HSE predicts that CaTi₂O₄ (No. 63) has a formation enthalpy of -3.07 eV atom⁻¹. LDA predicts that Pb substituting for Ag in AgCuGa4 (P4/mmm) (1 in 4) (remark: doubtful: it includes the strain energy of another functional's geometry) has a substitutional energy of 0.85 eV. r²SCAN predicts that a (100) slab of K₂NaNbO₄ (No. 82) (14.3 Å film) has an electron affinity (EA) of 1.90 eV. HSE predicts that a sheet of Hf2NbTe6 has an average DOS within approximately ±0.4 eV of the Fermi level of 0.412 states/eV per atom.